DFT results

ωB97M-V/SMD//B3LYP-D4 gives the aqueous cleavage of the Ta-O bond of TaO(OH)2-OTaO(OH)2 (a cluster model of Ta2O5) by water (3 further explicit waters, in pure water, hydrolysis) (remark: this method missed its lab check; includes the metal's uptake of water; the metal may hold too few waters; forms with a further bridge, which can be much lower, were left out) a ΔG of the reactant complex vs. separated reactants (25 °C) of -69.3 kJ mol⁻¹, a relative Gibbs free energy of the Ta–O cleavage TS at 25 °C (separated reactants = 0) of -6.9 kJ mol⁻¹ and a ΔG(separated reactants → product complex) at 25 °C of -49.5 kJ mol⁻¹.
HSE06 on r2SCAN+rVV10 geometries gives wurtzite AlN with Sc on 33.3% of the cation sites, with the dopants confined to every second basal plane (stress-free, Al32Sc16N48 cell, uniform polarization reversal through the layered hexagonal structure) a theoretical band gap (at the transition state) of 3.55 eV.
r2SCAN gives an O atom (bonded to 2 Ga; 3.97 Å from the defect) at interstitial H (charge -1; as H on metal; nearest metals Zn at 1.7 Å, Zn at 1.7 Å, Zn at 2.4 Å, Zn at 3.1 Å and In at 3.1 Å) in a-InGaZnO (In:Ga:Zn = 1:3:2) (remark: not checked against measurements; a learned potential made the glass; usually not the lowest form at this charge; without the cell's charged background, about 0.2 eV higher per unit of positive charge; with the core hole its sign may differ) an initial-state O 1s core-level binding energy shift relative to the O average in the defect-free film of -0.58 eV and a ΔEB(O 1s, initial state) with respect to the same site in the defect-free cell of -0.15 eV.
PBEsol on HSE06 geometries gives a Si dangling bond (backed by three Si, a model of the Pb1 centre) with added SH (charge 0; 0.4 Å into the amorphous SiO2 from the interface; nearest its centre are S at 0.8 Å, H at 1.2 Å and Si at 1.6 Å) in a stack of Si(001)–SiO2 interface (remark: atoms' shifts narrowly missed their lab check; one small model of the interface) a defect-induced O 1s BE shift in the initial-state approximation (one atom, 4.3 Å from the defect center) of 0.00 eV, a defect-induced chemical shift of the oxygen 1s binding energy (initial state, one atom, lower-valued of 2 environments at 4.4 Å from the defect centre) of 0.02 eV, an initial-state O 1s core-level shift (CLS) in binding energy due to the defect for a single atom at 4.4 Å from its centre (higher in value of 2 inequivalent sites there) of 0.08 eV, a defect-induced Si 2p BE shift in the initial-state approximation (one atom, 4.5 Å from the defect center) of 0.07 eV and a defect-induced Si 2p BE shift in the initial-state approximation (one atom, 4.9 Å from the defect center) of 0.01 eV.
HSE06//r2SCAN+rVV10 gives AlN(10-10), with one NH2 on each top Al and one H on each top N, after adsorbing 6.5 HF per nm² (0.93 nm² surface cell) a ΔE_vac vs. the unmodified surface (referenced to the potential deep in the slab) of 0.02 eV.
scalar-relativistic Hartree-Fock predicts that an isolated Be⁰–Rh⁰ atom pair (head-on impact, CM-frame energies, lowest electronic state obtained) (remark: not checked against measurements) has a minimum interatomic separation R_min in a collision at 3 eV of 1.450 Å, a minimum interatomic separation R_min in a collision at 10 eV of 1.230 Å, a minimum interatomic separation R_min in a collision at 30 eV of 1.001 Å, a minimum interatomic separation R_min in a collision at 100 eV of 0.757 Å, a minimum interatomic separation R_min in a collision at 300 eV of 0.545 Å and a minimum interatomic separation R_min in a collision at 1000 eV of 0.3564 Å.
rev-vdW-DF2 gives Rh(cyclo[CCHCHCHCH])(CO)2 adsorbed on Al/Rh-terminated RhAl(110) a Bader net charge Q_ads of -1.57 e, an adsorption-induced work function change at a coverage of one adsorbate per 1.77 nm² of 0.01 eV and a highest harmonic vibrational frequency of the adsorbate of 3093 cm⁻¹.
a mean-field microkinetic model on rev-vdW-DF2 (worse than guessing on published processes) gives thermal ALD of CoSi on Co/Si-terminated CoSi(100) from Co2(CO)8, then SiH4, then H2 (doses: 10 Pa for 2 s then 100 Pa for 10 s then 100 Pa for 10 s, with 5 s purges) (remark: this model missed its lab check; growth from the precursor alone may be false; the model has no sink for the precursor's carbon, so any that stays limits growth; unlimited, CVD-like growth from an endless supply of gas, off the film's composition, with solid SiO2 favoured) a net Co loading per cycle at T = 200 °C of 7.5 atoms/nm² and a net Si loading per cycle at T = 200 °C of 15 atoms/nm².